{"formula": "AlNi2Sc2", "sg": "Immm", "xc": "r²SCAN", "bulk modulus [GPa]": 117}
{"formula": "BiAg2Sr2P", "sg": "P3m1", "xc": "r2SCAN+rVV10", "bulk modulus [GPa]": 49}
{"formula": "Zn2Au2ZrMg", "sg": "P-3m1", "xc": "r²SCAN", "bulk modulus [GPa]": 101}
{"formula": "Zn2Mg4Ca", "sg": "Cmmm", "xc": "r²SCAN", "bulk modulus [GPa]": 42}
{"formula": "Mn3VNb2", "sg": "P63/mmc", "xc": "r²SCAN", "bulk modulus [GPa]": 134}
{"formula": "nickel orthophosphate", "sg": "P-1", "xc": "r2SCAN+U", "bulk modulus [GPa]": 99}
{"formula": "IrNi2Sr", "sg": "R-3m", "xc": "r²SCAN", "bulk modulus [GPa]": 95}
{"formula": "Zn5Ca6Ge", "sg": "Cmmm", "xc": "r²SCAN", "bulk modulus [GPa]": 39}
{"formula": "NZP-type CaHf4P6O24", "xc": "r²SCAN", "bulk modulus [GPa]": 91}
{"formula": "GaAgGeSe4", "sg": "I-4", "xc": "r2SCAN+rVV10", "bulk modulus [GPa]": 39}
{"formula": "Ta4LaO12", "sg": "Im-3m", "xc": "r²SCAN", "bulk modulus [GPa]": 215}
{"formula": "ZnCaBaF6", "sg": "Imma", "xc": "r²SCAN", "bulk modulus [GPa]": 75}
{"formula": "C7H6CuIN4", "sg": "C2", "xc": "r2SCAN+rVV10", "bulk modulus [GPa]": 17}
{"formula": "La2MgZn3Al4", "sg": "P-4m2", "xc": "r²SCAN", "bulk modulus [GPa]": 71}
{"formula": "Ru4MgY5", "sg": "P4/mmm", "xc": "r²SCAN", "bulk modulus [GPa]": 81}
{"formula": "Cu4Nb5Si4", "sg": "I4/m", "xc": "r²SCAN", "bulk modulus [GPa]": 194}
{"formula": "Mn(CO3)2", "sg": "P21/c", "xc": "r2SCAN+U", "bulk modulus [GPa]": 54}
{"formula": "Y6P2SeS3", "sg": "C2/m", "xc": "r²SCAN", "bulk modulus [GPa]": 91}
{"formula": "antimony trisulfate", "sg": "P21/c", "xc": "r²SCAN", "bulk modulus [GPa]": 26}
{"formula": "Sr2GeS4", "sg": "P21/m", "xc": "r2SCAN+rVV10", "bulk modulus [GPa]": 40}
{"formula": "C3H18N3Na3O9S3", "sg": "R-3", "xc": "r2SCAN+rVV10", "bulk modulus [GPa]": 25}
{"formula": "quadruple perovskite Fe4Cu3YO12", "sg": "Im-3", "xc": "r2SCAN+U", "bulk modulus [GPa]": 211}
{"formula": "V5TiSb2", "sg": "P-4m2", "xc": "r²SCAN", "bulk modulus [GPa]": 175}
{"formula": "Ti8Ge2C3N3", "sg": "P-3m1", "xc": "r²SCAN", "bulk modulus [GPa]": 214}